Computed values

At the rev-vdW-DF2//r2SCAN+rVV10 level, the etch step (*Ge)SiH3 + HF(g) → *GeH + SiH3F(g) (HF breaking the last Si-Ge back bond) on hydrogen-terminated germanium (111) with one Ge-H bond per top-layer atom (periodic slab with a lateral area of 1.25 nm²) (remark: not checked against measurements) shows an adsorption energy of the pre-reaction complex (negative if exothermic) of -0.17 eV, an E_rxn (non-interacting products minus non-interacting reactants) of -0.73 eV, a reaction energy before product desorption (relative to isolated reactants) of -0.84 eV and an E_des of the gaseous product of 0.11 eV.
According to RPBE//r2SCAN+rVV10, the etch step (*O)3SiF + HF(g) → (*O)2SiF2 + *OH (HF breaking the Si-O back bond; biaxially strained by -2%) on (101)-oriented α-cristobalite SiO2 with 4.9 single surface silanol groups per square nanometer (periodic slab with a lateral area of 1.57 nm²) (remark: not checked against measurements) has an adsorption energy of the pre-reaction complex (negative if exothermic) of -0.37 eV, an E(product) − E(separated reactants) of 0.55 eV and a reaction energy at the most favourable site found (product relative to separated reactants) of -0.07 eV.
At the RPBE//r2SCAN+rVV10 level, the reaction GeCl4(g) → GeCl3* + Cl* (dissociative adsorption) at neighbouring atoms of two dimers in one row (bare Si and bare Si) on otherwise H-covered Si(001) with a (2×1) reconstruction (2.36 nm² slab cell) (remark: not checked against measurements) shows a precursor-state adsorption energy before reaction (negative = bound) of 0.22 eV and an energy of the product relative to the separated reactants of -2.43 eV.
According to HSE06-D3(BJ)//r2SCAN+rVV10, the reaction N-Zr(NH2)(NMe2)2* + NH3 → N-Zr(NH2)2(NMe2)* + HNMe2 (co-reactant's ligand exchange; following N-H* + Zr(NMe2)4 → N-Zr(NMe2)3* + HNMe2 and then N-Zr(NMe2)3* + NH3 → N-Zr(NH2)(NMe2)2* + HNMe2; the grafted Zr is bonded to one NH and one NH2 of the surface) on β-Si3N4(0001) with 6.0 NH2 and 6.0 NH per nm² (1.50 nm² cell) (remark: not checked against measurements; includes a rearrangement of the surface) has an energy of adsorption of the unreacted species (exothermic taken as negative) of -0.59 eV.